DFT results

crystal; space group; case; method; remark; result
Ru₆Zn₄SiGe; C2/m; -; SevenNet-l3i5 (machine-learned potential); -; "transverse speed of sound in a polycrystal 2.286 km/s; elastic Debye temperature 319.6 K"
Zr₂PdSi₂; Immm; -; LDA; -; volume 16.3 Å³/atom
Cu₂B₂STeSe₂; C2; -; LDA; -; "hole mass (harmonic mean over directions) 0.259 m_e; energy of mixing from Cu2B2SSe3 and Cu2B2STe3 in the C2 structure 14.66 meV/atom"
CoPt₈; I4/mmm; -; GGA-PBEsol; doubtful: two programs disagree under PBEsol; net magnetic moment 0.43 μB/atom
AgBiF₄; I4₁/amd; -; CAM-B3LYP; -; bulk modulus 79 GPa
In₂Sb₂S₃Se₃; R3m; -2% biaxial strain parallel to (0001); PET-OMat-S+D3(BJ) (machine-learned potential); -; lowest optical phonon at the zone centre (negative if imaginary) 22.52 cm⁻¹
PbBi₂TiO₆; R3; -; GGA-PBEsol; -; volume 14.9 Å³/atom
MgSc₂HfN₄; P2/m; +3% uniaxial deformation along [100], cell otherwise fixed; optB88-vdW; -; density of states within about 0.2 eV of the Fermi level 0.031 states/eV per atom